Computed values

PBEsol+D3 gives Ba5P4 (Cmce) a calculated maximum bandgap in the neighbourhood of the Fermi energy of 0.814 eV and a calculated HOMO-LUMO gap of 0.814 eV.
HSE06 hybrid DFT predicts that Pb substituting for Al (site 2 of 2) in Ga4Al3As7 (P1) (1 in 6) (remark: doubtful: a hybrid seldom loses a moment, so this one has probably kept a false state from its start) has a calculated maximum bandgap in the neighbourhood of the Fermi energy of 1.120 eV, a calculated HOMO-LUMO gap of 0.000 eV, a M_tot per cell of 0.000 μ_B and a maximum site-projected spin moment of 0.000 μ_B.